Computed values

formula, symmetry, case, functional, remark, adsorption height of O relative to the highest film atom [angstrom], shortest O–Si adsorbate–substrate distance [angstrom], shortest O–Co adsorbate–substrate distance [angstrom]
CoSi, P213, "free-standing 1.75 nm thick (100) film, 32 atomic layers, both faces Co/Si-terminated and cut 0.87 Å above the next Co/Si layer, with 5.2 O atoms/nm² adsorbed in an ordered layer on the top face", r2SCAN meta-GGA, "magnetic here, unlike the bulk, perhaps spuriously", 0.99, 1.72, 1.96